Computed values

We ran r2SCAN on TiAsH (space group P-6m2) and found that its density is 5.88 g/cm³, its cohesive energy is 4.07 eV/atom and its states at Fermi level is 0.034 per eV per atom. When TbSn3Bi5 (space group P2/m) (no spin) is calculated with r²SCAN+rVV10, the density is 9.30 g/cm³ and the states at Fermi level is 0.25 per eV per atom. We ran r²SCAN+rVV10 on La3GaP4 (space group P2_1/m) and found that its volume is 24.4 Å³/atom. When NiAs-type TiAs is calculated with r²SCAN+rVV10, the density is 5.84 g/cm³, the cohesive energy is 5.06 eV/atom and the states at Fermi level is 0.79 per eV per atom. When VSbP (space group Cm) is calculated with r²SCAN+rVV10, the formation energy is -0.49 eV/atom. We ran r2SCAN on CrTa11N12 (space group P-62m) and found that its net magnetic moment is 0.00 μB/atom. We ran r2SCAN on Sr2AlSbO5 (space group P2_12_12_1) and found that its volume is 14.8 Å³/atom. We ran r2SCAN on CaF2 (space group P6_3/m) and found that its formation energy is -4.09 eV/atom. In experiments on CaF2 (Fm-3m), the formation enthalpy is -1219.6 kJ/mol. When RuWO5 (space group Pnna) is calculated with r²SCAN+rVV10, the density is 7.88 g/cm³, the energy above competing phases is 110 meV/atom and the cohesive energy is 5.94 eV/atom. When CuHgFeS3 (space group C2) is calculated with r2SCAN, the largest atomic moment is 3.45 μB, the magnetisation is 0.00 T and the lead of parallel spins over the best other order is -220 meV per magnetic atom. We ran r²SCAN+rVV10 on AlSn2Bi (space group P3m1) and found that its formation energy is 0.06 eV/atom. We ran r²SCAN+rVV10 on AgZn2InSe3S (space group P1) and found that its bulk modulus is 64 GPa.